DFT results

When AlTa2V3 (R-3m) is calculated with r2SCAN, the plasma frequency is 3.89 eV, the rms Fermi velocity is 3.09 ×10⁵ m/s, the resistivity times mean free path is 10.5 ×10⁻¹⁶ Ω m², the lowest plasma frequency is 3.86 eV, the highest plasma frequency is 3.90 eV and the resistivity times mean free path along best axis is 10.2 ×10⁻¹⁶ Ω m². When Ca2Ir4Ge3Sb (P-4m2) is calculated with r2SCAN, the plasma frequency is 3.67 eV, the rms Fermi velocity is 4.54 ×10⁵ m/s, the resistivity times mean free path is 17.9 ×10⁻¹⁶ Ω m², the lowest plasma frequency is 2.60 eV, the highest plasma frequency is 4.10 eV and the resistivity times mean free path along best axis is 14.8 ×10⁻¹⁶ Ω m². When La3Mn4Si4 (I-43m) is calculated with r2SCAN, the plasma frequency is 2.04 eV, the rms Fermi velocity is 2.67 ×10⁵ m/s and the resistivity times mean free path is 33.6 ×10⁻¹⁶ Ω m². When F12Hg4Ra (Im-3m) is calculated with r2SCAN, the plasma frequency is 2.66 eV, the rms Fermi velocity is 4.31 ×10⁵ m/s and the resistivity times mean free path is 30.3 ×10⁻¹⁶ Ω m². We ran r2SCAN on AgGa2Sr2 (C2/m) and found that its plasma frequency is 2.58 eV, its rms Fermi velocity is 3.90 ×10⁵ m/s, its resistivity times mean free path is 30.6 ×10⁻¹⁶ Ω m², its lowest plasma frequency is 1.86 eV, its highest plasma frequency is 3.29 eV and its resistivity times mean free path along best axis is 18.6 ×10⁻¹⁶ Ω m². We ran r2SCAN on Hf5MgN6 (C2/m) and found that its plasma frequency is 5.94 eV, its rms Fermi velocity is 8.16 ×10⁵ m/s, its resistivity times mean free path is 11.9 ×10⁻¹⁶ Ω m², its lowest plasma frequency is 4.93 eV, its highest plasma frequency is 6.67 eV and its resistivity times mean free path along best axis is 9.71 ×10⁻¹⁶ Ω m². When SrZn2InSn (I4mm) is calculated with r2SCAN, the plasma frequency is 4.64 eV, the rms Fermi velocity is 9.25 ×10⁵ m/s, the resistivity times mean free path is 22.6 ×10⁻¹⁶ Ω m², the lowest plasma frequency is 3.14 eV, the highest plasma frequency is 5.23 eV and the resistivity times mean free path along best axis is 18.3 ×10⁻¹⁶ Ω m². When NbRh2V (P4/mmm) is calculated with r2SCAN, the plasma frequency is 5.02 eV, the rms Fermi velocity is 4.29 ×10⁵ m/s, the resistivity times mean free path is 9.06 ×10⁻¹⁶ Ω m², the lowest plasma frequency is 4.53 eV, the highest plasma frequency is 5.24 eV and the resistivity times mean free path along best axis is 8.48 ×10⁻¹⁶ Ω m². We ran r2SCAN on CoFe7 (Immm) and found that its plasma frequency is 6.10 eV, its rms Fermi velocity is 5.30 ×10⁵ m/s, its resistivity times mean free path is 9.19 ×10⁻¹⁶ Ω m², its lowest plasma frequency is 5.96 eV, its highest plasma frequency is 6.32 eV and its resistivity times mean free path along best axis is 7.61 ×10⁻¹⁶ Ω m². We ran r2SCAN+rVV10 on C10H8BrS8 (C2/c) and found that its plasma frequency is 1.04 eV, its rms Fermi velocity is 2.97 ×10⁵ m/s, its resistivity times mean free path is 147 ×10⁻¹⁶ Ω m², its lowest plasma frequency is 0.48 eV, its highest plasma frequency is 1.59 eV and its resistivity times mean free path along best axis is 64.7 ×10⁻¹⁶ Ω m². We ran r2SCAN on B2 PdZr and found that its plasma frequency is 6.68 eV, its rms Fermi velocity is 5.43 ×10⁵ m/s and its resistivity times mean free path is 6.22 ×10⁻¹⁶ Ω m². We ran r2SCAN on Cu2Pd8Pt (C2/m) and found that its plasma frequency is 4.30 eV, its rms Fermi velocity is 2.91 ×10⁵ m/s, its resistivity times mean free path is 10.2 ×10⁻¹⁶ Ω m², its lowest plasma frequency is 4.09 eV, its highest plasma frequency is 4.53 eV and its resistivity times mean free path along best axis is 9.16 ×10⁻¹⁶ Ω m². We ran r2SCAN on AlGa2Zr2 (C2/m) and found that its plasma frequency is 3.19 eV, its rms Fermi velocity is 4.21 ×10⁵ m/s, its resistivity times mean free path is 21.2 ×10⁻¹⁶ Ω m², its lowest plasma frequency is 2.47 eV, its highest plasma frequency is 3.99 eV and its resistivity times mean free path along best axis is 13.6 ×10⁻¹⁶ Ω m². We ran r2SCAN on BNi4Sc (P6/mmm) and found that its plasma frequency is 3.79 eV, its rms Fermi velocity is 3.91 ×10⁵ m/s, its resistivity times mean free path is 14.2 ×10⁻¹⁶ Ω m², its lowest plasma frequency is 2.87 eV, its highest plasma frequency is 5.15 eV and its resistivity times mean free path along best axis is 8.20 ×10⁻¹⁶ Ω m². When AuPdSr (Imma) is calculated with r2SCAN, the plasma frequency is 3.82 eV, the rms Fermi velocity is 7.15 ×10⁵ m/s, the resistivity times mean free path is 25.1 ×10⁻¹⁶ Ω m², the lowest plasma frequency is 3.47 eV, the highest plasma frequency is 4.28 eV and the resistivity times mean free path along best axis is 21.8 ×10⁻¹⁶ Ω m². When IrNiScSn (F-43m) is calculated with r2SCAN, the plasma frequency is 2.21 eV, the rms Fermi velocity is 2.39 ×10⁵ m/s and the resistivity times mean free path is 30.8 ×10⁻¹⁶ Ω m². We ran r2SCAN on Ca4Pt3Cu (Pmm2) and found that its plasma frequency is 3.53 eV, its rms Fermi velocity is 6.36 ×10⁵ m/s, its resistivity times mean free path is 26.5 ×10⁻¹⁶ Ω m², its lowest plasma frequency is 2.63 eV, its highest plasma frequency is 4.17 eV and its resistivity times mean free path along best axis is 20.3 ×10⁻¹⁶ Ω m². When Cr5GaV6 (Immm) is calculated with r2SCAN, the plasma frequency is 3.21 eV, the rms Fermi velocity is 2.36 ×10⁵ m/s, the resistivity times mean free path is 12.5 ×10⁻¹⁶ Ω m², the lowest plasma frequency is 3.03 eV, the highest plasma frequency is 3.52 eV and the resistivity times mean free path along best axis is 10.3 ×10⁻¹⁶ Ω m². When PtY8Zn2 (C2/m) is calculated with r2SCAN, the plasma frequency is 2.02 eV, the rms Fermi velocity is 2.41 ×10⁵ m/s, the resistivity times mean free path is 31.4 ×10⁻¹⁶ Ω m², the lowest plasma frequency is 1.90 eV, the highest plasma frequency is 2.19 eV and the resistivity times mean free path along best axis is 27.3 ×10⁻¹⁶ Ω m². When AgAlY2 (Fm-3m) is calculated with r2SCAN, the plasma frequency is 3.11 eV, the rms Fermi velocity is 3.95 ×10⁵ m/s and the resistivity times mean free path is 20.7 ×10⁻¹⁶ Ω m². We ran r2SCAN on Ga3LaMg5 (Cmcm) and found that its plasma frequency is 3.38 eV, its rms Fermi velocity is 5.22 ×10⁵ m/s, its resistivity times mean free path is 24.1 ×10⁻¹⁶ Ω m², its lowest plasma frequency is 2.83 eV, its highest plasma frequency is 4.25 eV and its resistivity times mean free path along best axis is 16.2 ×10⁻¹⁶ Ω m². We ran r2SCAN+rVV10 on Bi2SrZn2 (P-3m1) and found that its plasma frequency is 1.23 eV, its rms Fermi velocity is 5.41 ×10⁵ m/s, its resistivity times mean free path is 200 ×10⁻¹⁶ Ω m², its lowest plasma frequency is 0.75 eV, its highest plasma frequency is 1.41 eV and its resistivity times mean free path along best axis is 164 ×10⁻¹⁶ Ω m². When Ag2Cu2La (I4/mmm) is calculated with r2SCAN, the plasma frequency is 4.63 eV, the rms Fermi velocity is 6.05 ×10⁵ m/s, the resistivity times mean free path is 14.8 ×10⁻¹⁶ Ω m², the lowest plasma frequency is 4.43 eV, the highest plasma frequency is 5.01 eV and the resistivity times mean free path along best axis is 12.5 ×10⁻¹⁶ Ω m². When Fe3IrZr2 (R-3m) is calculated with r2SCAN, the plasma frequency is 3.55 eV, the rms Fermi velocity is 3.32 ×10⁵ m/s, the resistivity times mean free path is 13.6 ×10⁻¹⁶ Ω m², the lowest plasma frequency is 3.54 eV, the highest plasma frequency is 3.56 eV and the resistivity times mean free path along best axis is 13.2 ×10⁻¹⁶ Ω m².